Computed values

monoclinic InSn3Bi(001) surface [P21/m, No. 11], thickness t = 8.7 Å / DFT (PBEsol) / work function Φ: 4.2 eV
ordered In2SSe1.5Te0.5, sheet / HSE06 hybrid DFT (remark: doubtful) / E_vac − E_CBM: 5.3 eV
rhombohedral Sc2PBi [R3m, No. 160] / r2SCAN meta-GGA / lattice parameter along the a axis: 3.815 Å / unit-cell edge length c: 21.55 Å / mass density: 6.048 g cm⁻³ / avg. NN distance rNN: 2.736 Å / shortest interatomic distance d_min: 2.613 Å
rhombohedral CaScSe2(10-10) surface [R-3m, No. 166], thickness t = 3.4 Å / SOGGA / work function Φ: 3.9 eV
orthorhombic Pd3As2(010) surface [Ibam, No. 72], thickness t = 10.2 Å / PET-MAD-S 1.6 (machine-learned potential) / specific surface energy: 0.7 J/m²
rhombohedral MnFeNi2 [R3m, No. 160] / PBEsol+DMFT / calculated band-gap energy: 0.0 eV
orthorhombic Sn2ZnO3 [Pmn21, No. 31], sheet, thickness of 2 layers / HLE16 / ionization potential (IP): 5.9 eV
tetragonal Pt4Si(100) surface [P4/nmm, No. 129], thickness t = 3.9 Å / BLYP (remark: doubtful) / N(E) within ~0.2 eV of EF: 0.731 states/eV per atom
monoclinic CaZr5N6 [C2/m, No. 12] / HSE06 hybrid DFT / N(E) within ~0.4 eV of EF: 0.227 states/eV per atom
trigonal CoAl5(11-20) surface [P-3m1, No. 164], thickness t = 8.4 Å / DFT-LDA / spin polarisation of the electronic states near the Fermi level: -22.91 % / maximum spin magnetic moment on a single atom: 0.697 Bohr magnetons
orthorhombic Ta5WMo6 [Immm, No. 71] / HSE06 hybrid DFT (remark: doubtful: it includes the strain energy of another functional's geometry) / formation energy: -0.2 eV/atom
GaSe2, S substituting for Se (2-fold site) in a sheet, 1 in 48 / DFT (PBEsol) / E_vac − E_CBM: 3.9 eV